Simulation summary

1. rhombohedral HgMgAg2F6 (R-3): QSGW theoretical band-gap energy 5.62 eV
2. rhombohedral Mg2AsPS6 (R3): rVV10 theoretical band-gap energy 2.02 eV
3. ZnZr2Ti (P4/mmm): r2SCAN theoretical band-gap energy 0.00 eV
4. cubic CaRaBaTeO6 (F-43m): DD-RSH-CAM theoretical band-gap energy 6.70 eV
5. orthorhombic K4SiGeP4 (I222): HISS theoretical band-gap energy 2.13 eV
6. trigonal Fe2YS3 (P-3m1): r2SCAN (remark: not the ground state) theoretical band-gap energy 0.00 eV
7. monoclinic Ca2Ge2PAs3 (C2): B3PW91 theoretical band-gap energy 1.66 eV
8. IrN2 (P21/c), -0.75% uniaxial strain along [100]: PBEsol theoretical band-gap energy 0.42 eV
9. hexagonal GaNiPtSc (P-6m2): HISS theoretical band-gap energy 0.00 eV
10. rhombohedral Sn4NiPd2 (R-3m): HSE12s+SOC theoretical band-gap energy 0.00 eV
11. hexagonal GaZr4C2P (P-6m2): HSE06 theoretical band-gap energy 0.00 eV
12. monoclinic ZnHgSe2 (Cm), under 2 GPa: evGW@r²SCAN theoretical band-gap energy 1.00 eV
13. triclinic NBrCl (P-1), +2.4% (100) biaxial strain, out-of-plane dimension fixed: LDA theoretical band-gap energy 1.77 eV
14. SnSiS2Se2 (C2), on the lattice of GeSiS2Se2: PBEsol theoretical band-gap energy 1.35 eV
15. orthorhombic Hf2PbSrO6 (Imm2), lattice fixed to that of BaPbHf2O6: HSE06 theoretical band-gap energy 4.76 eV
16. orthorhombic Ru3CuNi2Pt2 (Fmmm), (001) in-plane biaxial strain of +1%: LDA theoretical band-gap energy 0.00 eV
17. rhombohedral Al4In4NAs7 (R3m), under 1 GPa: optB88-vdW theoretical band-gap energy 0.00 eV
18. orthorhombic NiCo3Rh2Ti2 (Fmmm), uniaxial [001] strain of -1.2%: WC theoretical band-gap energy 0.00 eV
19. 2H-YCuO2 (P63/mmc), -1.6% biaxial strain in the (10-10) plane: PBE0 theoretical band-gap energy 4.59 eV; vs experiment: unstrained YCuO2 (phase not stated): optical gap 3.5 eV
20. Zr2CoSi2 (C2/m), -0.8% uniaxial strain along [010]: PBEsol theoretical band-gap energy 0.00 eV
21. monoclinic Hf3Se4Te2 (C2/m), -4.5% (100) biaxial strain, out-of-plane dimension fixed: HSE06+D3(BJ) theoretical band-gap energy 0.00 eV
22. orthorhombic AlGa2InAs4 (Amm2), uniaxial [100] strain of -2%: DSH theoretical band-gap energy 1.35 eV
23. tetragonal Mg2GeSiN4 (I-4): evGW0@r²SCAN theoretical band-gap energy 4.99 eV
24. HfSnS4 (P3m1), -0.75% biaxial strain in the (0001) plane: PBE0-1/3 theoretical band-gap energy 3.12 eV